DFT results

When the activated complex of the gas-phase reaction in which SiHCl3 silylates Co(CH2CHCH2)(CO)3 to yield Co(SiCl3)(CO)3 and CH3CHCH2 (singlet path) is calculated with ωB97X-D3(BJ), the imaginary frequency magnitude is 707 cm-1, the Co–H bond length (additional bond between the reactants) is 1.45 Å, the MBO of the extra Co–H bond between the two reactants is 0.60 and the total Hirshfeld charge of the reactant 1 fragment is 0.10 e.